Simulation summary

a-SiO2 (4.1 OH/nm²), reaction O-H* + O-P(NMe2)2* → (O)2P(NMe2)* + HNMe2 (later ligand exchange; following O-H* + P(NMe2)3 → O-P(NMe2)2* + HNMe2; the grafted P is bonded to one O of the surface), periodic cell with a 1.45 nm² cross section | transition-state theory on RPBE//r2SCAN+rVV10 (remark: r2SCAN+rVV10 missed its lab check on barriers; a lower path may exist; one patch of a glass that a learned potential made) | log10 of the rate constant of crossing the barrier in s⁻¹ (100 °C): 0.4 | log10 of the rate constant of crossing the barrier in s⁻¹ (200 °C): 3.3 | log10 of the rate constant of crossing the barrier in s⁻¹ (300 °C): 5.1 | log10 of the rate constant of crossing the barrier in s⁻¹ (400 °C): 6.4
amorphous indium gallium zinc oxide with an atomic ratio of In:Ga:Zn = 2:1:3, Zn atom (bonded to 3 O; to 4 O without the defect; 1.94 Å from the defect) at an O vacancy (charge 0; the missing O was bonded to 1 In and 3 Zn; nearest metals In at 1.4 Å, Zn at 1.9 Å, Zn at 2.0 Å, Zn at 2.2 Å and Zn at 3.2 Å) | LAK on r2SCAN geometries (remark: such values missed their lab check; a learned potential made the glass) | quadrupole coupling C_Q of ⁶⁷Zn: -15.6 MHz
Al–N(CH3)2 bond scission in Al(N(CH3)2)2F* yielding Al(N(CH3)2)F* and N(CH3)2* on the Al/Ru-terminated RuAl(110) slab | RPBE//rev-vdW-DF2 (remark: this method puts whole depositions too far uphill) | reaction energy (each species adsorbed separately): 0.37 eV
Mo(110) (clean), band of the antisymmetric Mo-O stretch of O bonded to three Mo (the higher in wavenumber of 2 such; one mode per cell) at the reacting site after the step OMe* → O* + CH3* (earlier: OMe is adsorbed alone), lateral cell size 1.1 nm² | r2SCAN+rVV10 (remark: the product may have lower forms) | mean length of the stretching bonds: 2.040 Å | Cartesian force constant between the bond's two atoms (along the bond): 8.1 eV/Å²